Computed values

A Zn atom (bonded to 4 O at 1.91 to 2.21 Å; 3.9 Å from the defect's centre; 1.8 Å into the amorphous InGaZnO4 from the interface) at an O vacancy with added 2 H (charge +4; 1.8 Å into the amorphous InGaZnO4 from the interface) in a stack of amorphous Al2O3 film on amorphous InGaZnO4 was studied in r2SCAN ΔSCF on HSE06 geometries (remark: atoms' shifts narrowly missed their lab check; one small model of the interface; includes a wider rearrangement of the stack; atoms move off their sites; the passivant doesn't stay bonded at the defect; the defect has rebonded away from its first site), where its change in the same atom's Zn 2p binding energy on introducing the defect equals 0.86 eV.
Within r2SCAN+rVV10, ClF3 over fluorinated m-HfO2(001) (7.6 F_br per nm²) (coverage 0.95 × 10¹⁴ cm⁻², molecular state) (remark: not checked against measurements; one of several forms of this termination; the surface is metastable, as it has a lower form; at best metastable, as a reacted form is lower in r2SCAN+rVV10) is found to have an adsorption energy E_ads (negative = exothermic) of -0.89 eV.
The reaction O-[C3H9Si]* + MoCl5 → O-MoCl4* + [C3H9Si]Cl at a full inhibitor layer of (dimethylamino)trimethylsilane (bound by SiMe3(NMe2) + H* → SiC3H9* + C2H7N; 2.7 per nm²) on amorphous Al2O3 surface bearing 7.2 OH groups per nm² (A = 1.11 nm² per cell) was studied in r2SCAN+rVV10 (remark: not checked against measurements; one patch of a glass that a learned potential made; the slab has a lower form), where its transition-state energy relative to the separated reactants equals 0.75 eV, its reaction barrier from the adsorbed state equals 1.43 eV, its ΔE_rxn (separated reactants → adsorbed products) equals -1.16 eV and its ΔEr for non-interacting reactants going to non-interacting products equals -0.68 eV.
Within r2SCAN+rVV10, wurtzite AlN with Zn on 8.33% of the cation sites and Zr on 8.33% of the cation sites (stress-free, one quasi-random Al40Zn4Zr4N48 cell, lowest unconstrained path found for polarization reversal in 48 formula units) (remark: not checked against measurements) is found to have a ferroelectric switching barrier of 85.4 meV per formula unit.
GaN (wurtzite), Sc content 41.7% of cation sites ((0001) layer, +1% biaxial strain, one quasi-random Ga28Sc20N48 structure, lowest polarization-inversion path found with no constraint on the path, 48 formula units) was studied in HSE06 on r2SCAN+rVV10 geometries (remark: not checked against measurements), where its ferroelectric switching barrier equals 65.8 meV per formula unit.
Within HSE06 hybrid DFT, a Ga vacancy with added 3 H near the interface of amorphous SiO2 on amorphous InGaZnO4 (model 2) (at a depth of 2.4 Å in amorphous InGaZnO4 from interface 1) (remark: one site in one model; includes a wider rearrangement of the stack; not checked against measurements) is found to have a binding energy relative to 3 separated H interstitials 5.0 Å deep in amorphous InGaZnO4 (positive for binding), with the Fermi level at the a-InGaZnO4 midgap of 0.80 eV.
Within r2SCAN meta-GGA, V_O with added H near the a-Al2O3/a-SiO2 interface (at a depth of 1.2 Å in amorphous Al2O3 from interface 1) (remark: one site in one model; a nearby site is lower; a lower state of another sort isn't counted; includes a wider rearrangement of the stack; a lower structure may be missing; the passivant doesn't stay bonded at the defect; its depth differs with its charge; not checked against measurements) is found to have an energy released on binding a free H atom, with the defect in charge state +2 both before and after of 0.55 eV.
Within r2SCAN+rVV10, a short-circuited TaC(111)/Al0.75Sc0.25N(0001)/TaC(111) capacitor with a wurtzite film and Ta-terminated electrodes (t = 8 cation layers, ordered zigzag chains of minority cations, TaC (B1) strained to film, monodomain, abrupt interfaces, layers numbered along +P) (remark: not checked against measurements) is found to have an average Bader charge of the cations in cation plane 1 of 2.24 e, an average Bader charge of the cations in cation plane 2 of 2.26 e, an average Bader charge of the cations in cation plane 3 of 2.26 e, an average Bader charge of the cations in cation plane 4 of 2.26 e, an average Bader charge of the cations in cation plane 5 of 2.26 e and an average Bader charge of the cations in cation plane 6 of 2.26 e.